- Hf2NbMoN4 (P3m1, no. 156): r2SCAN density of electronic states g(E) within roughly 0.2 eV on either side of the Fermi level 0.481 states/eV per atom
- CsCl-type cobalt aluminide: WC density of electronic states g(E) within roughly 0.2 eV on either side of the Fermi level 0.446 states/eV per atom, average band velocity magnitude at E_F 3.090 10⁵ m/s
- ZnPb3 (P6_3/mmc, no. 194): PBEsol density of electronic states g(E) within roughly 0.2 eV on either side of the Fermi level 0.484 states/eV per atom
- FeCoPtNi (Pmm2), +1.6% uniaxial strain along [010], other dimensions held: PBEsol density of electronic states g(E) within roughly 0.2 eV on either side of the Fermi level 1.024 states/eV per atom, average band velocity magnitude at E_F 2.751 10⁵ m/s, spin polarization P close to the Fermi level -62.22 %, largest on-site spin moment 2.773 Bohr magnetons, stress along the uniaxial loading direction (positive for tension) 4.306 GPa